{"compound": "Pt2NiCuAl12", "space_group": "P3m1, #156", "system": "pressure: 20 GPa", "method": "r²SCAN", "unit-cell edge length a [angstrom]": 4.138, "lattice constant c [angstrom]": 14.51, "mass density [g/cm³]": 6.452, "⟨d_NN⟩ [angstrom]": 2.386, "mean distance d_avg of the 8 nearest atoms from the Ni site [angstrom]": 2.453}
{"compound": "In3BN4", "space_group": "Pm, #6", "method": "GGA-PBEsol", "mass density [g/cm³]": 6.712, "⟨d_NN⟩ [angstrom]": 1.871, "unit-cell edge length a [angstrom]": 5.313, "lattice parameter b [angstrom]": 3.333, "lattice constant c [angstrom]": 11.49, "lattice angle β of the conventional cell [°]": 91.12}
{"compound": "LaYCo4P4", "space_group": "C2/m, #12", "system": "treated as non-magnetic", "method": "GGA-PBE", "V/N [Å^3/atom]": 14}
{"compound": "TaSi5Ge6", "space_group": "C2", "method": "GGA-PBEsol", "remark": "without LO-TO splitting", "highest optical phonon frequency at Γ [cm^-1]": 382}